Simulation summary

According to MS-B86bl, VAsSiO (Pmma) has a net magnetization of 0.42 μB/atom.
At the HSE12s level, Co2CuIn4 (C2/m) (on the lattice of Co2CuAl4) shows a net magnetization of 0.44 μB/atom.